Calculated properties

Within AM05, Fr4BiAsP4 [Fmm2] (remark: doubtful: it includes the strain energy of another functional's geometry) is found to have an energy of mixing from Fr2AsP2 and Fr2BiP2 in the Fmmm structure of 1.812 meV/atom.